First-principles data

Within HISS, one added water molecule (whole or as two hydroxyls) in amorphous InGaZnO4 of low density (5.24 g/cm³) (at a site beside a void where it rests at charge 0 as two hydroxyls, with O bonded to Zn at 1.99 Å, Zn at 2.04 Å, In at 2.25 Å, and O bonded to Zn at 2.02 Å, In at 2.18 Å) (remark: a learned potential made the glass; not checked against measurements, and a related check on crystals missed; one site in one model) is found to have a relative energy of the two-OH form (intact molecule taken as zero) of -0.12 eV.